DFT results

Crystal  Symmetry  Case  Method  Remark  Change in relaxed ideal work of fracture per Cu atom (energy at the new surface minus that in the bulk, negative if embrittling) [eV]  Relative change in relaxed cleavage energy compared with the pristine crystal [%]  Energy per unit cross-sectional area to cleave into two relaxed surfaces [J m⁻²]
CoSi2  Fm-3m  cleavage through a sheet of Cu on Co sites in the (111) plane, fluorite-type structure, 2.05 Cu per nm² or 1 per 4 primitive cells of the plane, neutral cell, cut between atomic planes 1.53 Å apart, with Si outermost on both sides  DFT-r2SCAN  not checked against measurements  -0.42  -4.1  3.22